orthorhombic CoNiGe (space group Pmc2_1) / r2SCAN / electronic density of states near the Fermi level (within about 0.4 eV): 0.773 states/eV per atom